amorphous phase of GeSe₂, one CH4 molecule, at one cell's bottleneck, in a ring of 10 Ge and 10 Se atoms, centred 2.56 Å from the nearest atom of the undisturbed glass, closest contact H to Se 2.61 Å by r2SCAN on r2SCAN+rVV10 geometries (remark: not checked against measurements; a learned potential made the glass) → barrier to permeation (highest point of the easiest path through the glass, relative to the free gas) 0.79 eV, barrier to diffusion (highest point of the easiest path through the glass, relative to the lowest site) 0.75 eV